A Si atom (in a molecule with no bond to the surface; bonded to N and 3 C) of intact adsorbed SiMe3(NEt2) on hydroxyl-terminated α-Al₂O₃(0001) at a bridging OH coverage of 15.3 nm⁻² (adsorbed at a surface density of 0.73 × 10¹⁴ per cm²) was studied in HSE06 ΔSCF on r²SCAN+rVV10 geometries (remark: not checked against measurements), where its core-level Si 2p3/2 binding-energy shift (relative to Si bonded to N and 3 C in gaseous SiMe3(NEt2)) equals -0.61 eV.
An Au-on-Ca substitution in fluorite calcium difluoride was studied in G0W0 from r²SCAN + r²SCAN relaxation energies (remark: spin-orbit coupling matters here, and is left out; less sure for a partly filled d or f shell; a charge may not be stable; an unsure finite-size correction; the carriers may be the host's own; the host's gap may be too narrow; not converged with the cell's size; not checked against measurements), where its (+3/+2) thermodynamic transition level above the valence band edge equals 0.72 eV.
A Co-on-Al substitution in Ga₃AlP₄ (gallium aluminum phosphide) (P-43m, #215) (alloy with an ordered atomic arrangement) was studied in DD-RSH-CAM (remark: less sure for a partly filled d or f shell; this method missed its lab check), where its (0/−1) thermodynamic transition level above the valence band edge equals 0.24 eV and its (0/−1) thermodynamic transition level below the conduction band edge equals 2.13 eV.
Within r²SCAN, an O atom (bonded to 3 Ga and 1 Zn; 2.91 Å from the defect) at an O vacancy (charge +2; the missing O was bonded to 2 Ga and 1 Zn; nearest metals Zn at 2.8 Å, Ga at 2.9 Å, Ga at 3.0 Å, Zn at 3.0 Å and Ga at 3.3 Å) in amorphous gallium-zinc oxide (1:2 Ga:Zn) (remark: not checked against measurements; a learned potential made the glass; includes a lasting rearrangement of the glass; without the cell's charged background, about 0.2 eV higher per unit of positive charge; with the core hole its sign may differ) is found to have an initial-state contribution to the O 1s binding energy shift from the average over O atoms in the defect-free film of 1.07 eV and an initial-state oxygen 1s core-electron binding energy minus that of the same atom without the defect of 0.29 eV.
Within r²SCAN, a Si-on-S substitution in zinc-blende ZnS (F-43m, #216) (remark: this charge state isn't settled) is found to have a Bader charge on Si for defect charge state q = +2 of 0.71 e and a Bader charge on Si for defect charge state q = +1 of -0.12 e.
Within transition-state theory on RPBE with r²SCAN+rVV10's prefactor, a single Sb adatom at a close-packed step of W(110) (remark: the same calculation in r2SCAN+rVV10 missed its lab check on barriers) is found to have a k_terrace per path for hopping (T = 25 °C) of 62 s⁻¹, a k_terrace per path for hopping (T = 100 °C) of 8000 s⁻¹, a k_terrace per path for hopping (T = 250 °C) of 2.1e+06 s⁻¹ and a k_terrace per path for hopping (T = 400 °C) of 4.4e+07 s⁻¹.
Within DD-PBE0 on HSE06 geometries, the As–vacancy complex (As(Ge)–Va(Ge)) in rutile germanium(IV) oxide (charge -2, spin 1/2, about C1 symmetry, nucleus: O with 2 Ge at 1.77 Å, 2.78 Å from the atom with the most spin) (remark: the sign means little, as η is near 1) is found to have a ¹⁷O NQCC of -7.01 MHz.
Within rev-vdW-DF2, inward migration of O at the mixed Mo/Si-terminated (110) surface of tetragonal MoSi₂ (most weakly bound atom of a 5.6 atoms/nm² O adlayer (3 per cell), the rest remaining adsorbed, from its most stable subsurface site within 2.15 Å of the surface to its most stable site at a depth of 2.15–4.3 Å) (remark: not checked against measurements; metastable, as a structure with another adatom moved lies lower) is found to have an overall classical barrier height (ZPE excluded) of 2.82 eV, a ZPE correction to the activation energy of -0.03 eV and a rate prefactor ν at 300 °C of 7.7e+12 s⁻¹.
Ta₂NiSe₇ (tantalum nickel selenide) (C2/m, #12) (after r2SCAN structural relaxation, unit cell with b < a < c) was studied in HSE06 + Boltzmann transport with a constant mean free path (remark: the same calculation in r2SCAN missed its lab check; without dispersion, so weakly bound layers or chains may lie too far apart; its Fermi surface is small, so slight doping could change this greatly; so anisotropic that a polycrystal's value can lie far from the mean), where its ordinary RH at 295 K (low-field limit, directional average, negative if electron-like) equals 98.9 ×10⁻¹⁰ m³/C.
Within GGA-PBEsol, Ce-doped antipolar orthorhombic Pbca HfO₂ with 12.5% of the cation sites occupied by Ce (on a (001) polar-phase template at -2% epitaxial strain, in its own energetically favored orientation, one Hf₂₈Ce₄O₆₄ quasirandom configuration) (remark: not checked against measurements) is found to have a total energy difference with respect to the Pca2_1 ferroelectric film of -34.5 meV per formula unit.
Within HSE06 on r²SCAN geometries, an H atom (neighbours Zn at 1.69 Å (which has 3 O), Ga at 1.76 Å (4 O); nearest O at 2.56 and 2.65 Å) at an O vacancy holding one H (charge 0; as H on metal; the missing O was bonded to 1 In, 1 Ga and 1 Zn; nearest metals Ga at 1.9 Å, Zn at 2.0 Å, In at 2.1 Å, In at 3.2 Å and In at 3.2 Å) in amorphous In-Ga-Zn oxide (In:Ga:Zn = 2:3:1) (remark: a learned potential made the glass; it may ionize in a larger cell; this form is never the stable one in HSE06) is found to have a s-orbital spin population in the atom's PAW sphere of 0.014 electrons.
gaseous MoS3 (name: molybdenum trisulfide) was studied in binary-encounter-Bethe (BEB) theory on G0W0 levels//ωB97X-D3(BJ) (remark: not checked against measurements), where its k_ion (Maxwellian electrons, kBT = 2 eV) equals 9.1e-16 m³/s, its k_ion (Maxwellian electrons, kBT = 3 eV) equals 6.4e-15 m³/s, its k_ion (Maxwellian electrons, kBT = 5 eV) equals 3.5e-14 m³/s and its k_ion (Maxwellian electrons, kBT = 10 eV) equals 1.5e-13 m³/s.
Within ωB97M-V//ωB97X-D3(BJ), the gas-phase abstraction ReF6 + CH3 → ReF5 + CH3F (remark: this method missed its lab check on transition metals' reaction enthalpies; strong spin-orbit coupling is left out) is found to have a ΔHr(T = 298 K) of -102.4 kJ mol⁻¹, a ΔrG(100 °C, 1 bar) of -108.7 kJ mol⁻¹, a ΔrG(200 °C, 1 bar) of -110.0 kJ mol⁻¹, a ΔrG(300 °C, 1 bar) of -111.0 kJ mol⁻¹ and a ΔrG(400 °C, 1 bar) of -111.7 kJ mol⁻¹.
Within HSE06 on r²SCAN geometries, an O atom (bonded to 3 In and 1 Zn; 3.97 Å from the defect) at an O vacancy with one H 3.7 Å away (charge -1; as H on metal; the missing O was bonded to 3 In; the metals nearest to the vacant site are In at 1.9 Å, In at 2.0 Å, In at 2.4 Å, In at 2.7 Å and Zn at 4.0 Å) in amorphous In-Zn oxide (In:Zn = 5:1) (remark: such values missed their lab check; a learned potential made the glass; the structure isn't a minimum in HSE06; it may ionize in a larger cell; metals trap two of the electrons, and in HSE06 such forms are almost never as stable as charge +1; the sign means little, as η is near 1) is found to have a ¹⁷O NMR quadrupolar coupling parameter C_Q of -1.88 MHz.
Within r²SCAN molecular dynamics, a knocked-on gallium atom in gallium(III) antimonide (F-43m, #216) (struck atom coordinated to 4 Sb, 144 atoms per cell, 0 K, momentum transfer along [0.27 -0.77 1], 48° off the direction to a bonded atom, Ga lying 4.2 Å downrange at a lateral offset of 1.1 Å) (remark: not checked against measurements; from the kinematics of one head-on collision with a free atom) is found to have a minimum xenon ion kinetic energy to reach the recoil threshold for any stable defect of 7.99 eV and a threshold electron energy for any lasting knock-on damage of 193 keV.
Within r²SCAN+rVV10//rev-vdW-DF2, the CN adsorbate on Ir(100) (remark: the same calculation in rev-vdW-DF2 missed its lab check) is found to have a formation energy E_f with respect to gaseous CH₄, NH₃ and H₂ of 1.71 eV.
The Hf–Zn complex (Hf(In)–Zn(In)) in cubic diindium trioxide (charge +1, spin 1/2, on the In site with 6 O at a mean 2.19 Å and the In site with 6 O at a mean 2.19 Å, about C1 symmetry, nucleus: In with 6 O at 2.12 to 2.43 Å, 2.43 Å from the atom with the most spin) was studied in HSE06 (remark: a lower, rearranged state exists; the isotropic part lacks core polarization), where its A_iso(¹¹⁵In) equals -182 MHz and its anisotropic ¹¹⁵In hyperfine interaction constant b (A∥ = a + 2b) equals 1.90 MHz.
Site-exchange disorder in Ru-Al compound Ru₂Al₃ (I4/mmm, #139) (long-range order parameter S = 0.90 (S = 1 fully ordered, S = 0 fully random), ferromagnetic starting moments) was studied in GGA-PBEsol (remark: relaxed without spin), where its typical nearest-neighbour Ru–Ru separation equals 3.01 Å, its typical dNN(Ru→Al) equals 2.50 Å and its typical nearest-neighbour Al–Al separation equals 2.69 Å.
Within rev-vdW-DF2, the reaction MoO2(acac)2* → MoO2(CH3C(O)CHC(CH2)O)(acac)* + H* on Mo(321) precovered with 5.4 CO per nm² (1.67 nm² cell, acac: acetylacetonate) (remark: the surface itself rearranges; the layer rearranges into a higher form than its reference, and a lower one may exist) is found to have a C-H bond length in the transition state (breaking bond) of 1.62 Å, an imaginary frequency of the transition state (magnitude, rigid slab) of 804 cm^-1, a total net Bader charge of the adsorbed species in the TS geometry of -2.01 e and a ΔE_ZPE‡ for the forward reaction of -0.04 eV.
Within r²SCAN, an O atom (bonded to 1 In and 2 Ga; 3.83 Å from the defect) at an O vacancy holding two H (charge 0; as two H on metals; the missing O was bonded to 3 Ga; nearest metals Ga at 2.0 Å, Ga at 2.1 Å, Ga at 2.5 Å, Ga at 3.4 Å and In at 3.5 Å) in amorphous indium-gallium oxide (1:5 In:Ga) (remark: not checked against measurements; a learned potential made the glass; with the core hole its sign may differ) is found to have an initial-state contribution to the O 1s binding energy shift from the average over O atoms in the defect-free film of -0.32 eV and an initial-state oxygen 1s core-electron binding energy minus that of the same atom without the defect of -0.11 eV.
Within r²SCAN, an O atom (bonded to 2 In and 1 Ga; 2.37 Å from the defect) at an O vacancy holding one H (charge +1; as H on metal; the missing O was bonded to 2 In and 2 Ga; nearest metals Ga at 1.6 Å, In at 2.2 Å, In at 2.3 Å, Ga at 2.6 Å and Ga at 3.6 Å) in amorphous In-Ga oxide (In:Ga = 1:1) (remark: not checked against measurements; a learned potential made the glass; without the cell's charged background, about 0.2 eV higher per unit of positive charge; with the core hole its sign may differ) is found to have an initial-state contribution to the O 1s binding energy shift from the average over O atoms in the defect-free film of -0.54 eV and an initial-state oxygen 1s core-electron binding energy minus that of the same atom without the defect of -0.09 eV.
Within r²SCAN, interstitial-type H defect near the boundary of non-crystalline Al₂O₃ on non-crystalline SiO₂ (d = 4.3 Å from interface 2 into a-SiO₂, bonding: 1 O (q = +1), 1 Si (q = -1)) (remark: one site in one model; shallow levels aren't counted; its depth differs with its charge) is found to have a stable charge state at the a-Al₂O₃ VBM of 1 e and a stable charge state with the Fermi level at the conduction band minimum of a-Al₂O₃ of -1 e.
Within RPBE//rev-vdW-DF2, the reaction CH₃OH* → CH₃O* + H* on Ru(0001) precovered with 0.6 p-cymene per nm² (1.59 nm² cell, cymene: p-cymene) (remark: any barrier to entering the layer is left out) is found to have an energy of the activated complex relative to the reactant in the gas phase of 0.76 eV.
the SiH(GeH₃)₂-GeH₃ + HF₂⁻ + NH₄⁺ reaction (aqueous, Si-Ge cleavage, SiGe cluster model) (with 3 extra water molecules treated explicitly, 1 mol L⁻¹ preassembled etchant, via an associative pathway) was studied in LC-ωPBE-D3(BJ)/SMD//B3LYP-D4 (remark: this method missed its lab check; the change with temperature is unreliable; ωB97M-V's barriers for Ge and SiGe are far above those from measured etch rates), where its log10 of the Eyring rate constant per bond (s⁻¹) at 80 °C and 1 M preassociated etchant equals -5.9.